[HSEsol] monoclinic La4AuBr5(010) slab (C2/m), slab thickness = 4.1 Å (remark: doubtful: the gap is so narrow that the bands may be crossed or inverted): calculated E_g (direct) = 0.218 eV
[DFT-r2SCAN] orthorhombic Ag2GeSSe2 (Cmc21): calculated E_g (direct) = 0.729 eV